Simulation summary

Task: estimate the HSE06 ΔSCF on r²SCAN+rVV10 geometries result for an F atom (bonded to Si of the surface) of reacted hexafluorobutadiene (split into C5H3F5 (with CH3 from the slab, with no bond to the surface) and F (on Si)) on amorphous SiO2 surface with Si-CH3 species at an areal density of 4.1 nm⁻² (coverage 0.69 per nm²) (remark: not checked against measurements; one small patch, and a learned potential made the glass; other products may be lower).
Answer: EB(F 1s) minus EB of F bonded to C in gaseous C4F6 (F–C 1.35 Å) -1.46 eV

Task: estimate the RPBE ΔSCF on r²SCAN+rVV10 geometries result for an F atom (bonded to C; one of 3 alike) of intact adsorbed CF3COOH on clean W(110) surface (coverage 0.88 per nm²) (remark: not checked against measurements).
Answer: F 1s binding energy shift relative to F bonded to C in gas-phase CF3COOH (work function of the adsorbate-free surface added) -1.99 eV